Simulation summary

## monoclinic Sn2NiPdAg4 (Pm), ε_biax = +3% in the (001) plane, all other strains zero
SevenNet-0 (machine-learned potential) results
E_strained − E_unstrained: 17.00 meV per atom
⟨σ∥⟩ (tension positive): 4.572 GPa

## hexagonal MoSSe (P-6m2), -1% (0001) biaxial strain
PBE+D3(BJ) results
E_strained − E_unstrained: 3.160 meV per atom
⟨σ∥⟩ (tension positive): -2.613 GPa

## Al2AsSb (P-4m2)
vdW-DF-cx results
harmonic mean of the directional hole effective masses: 0.191 mₑ
Voigt–Reuss–Hill shear modulus: 32.49 GPa
VRH Young's modulus: 82.38 GPa
C11: 110.2 GPa
C12: 23.71 GPa

## orthorhombic Al3LuLa2Se9 (Cmmm), at p = 6 GPa
r2SCAN meta-GGA results
volume: 22 A^3/atom

## Mg3CdZn2O6 (Cm), +2% biaxial strain in the (001) plane
DFT (PBEsol) results
volume: 13 A^3/atom

## rhombohedral GaInSc2O6 (R3)
PET-OMAD-S (machine-learned potential) results
volume: 11 A^3/atom

## tetragonal Mn7CuC2 (P4/mmm)
DFT-LDA results
remark: doubtful
volume: 10 A^3/atom

## rhombohedral AlCr2VO6 (R3), -2% (0001) biaxial strain
SevenNet-0+D3(BJ) (machine-learned potential) results
remark: not the ground state
E_strained − E_unstrained: 7.277 meV per atom
⟨σ∥⟩ (tension positive): -5.979 GPa